First-principles data

When InRh₂Ta₂Sb (I-42d) is calculated with HSE06+SOC, the Seebeck coefficient at zero doping and 600 K with 1/τ(E) ∝ DOS(E) is -292 uV/K.

We ran HSE06+SOC on Ca₂SrBa₃Te₆ (C2/m) and found that its Seebeck coefficient at zero doping and 900 K with 1/τ(E) ∝ DOS(E) is -166 uV/K.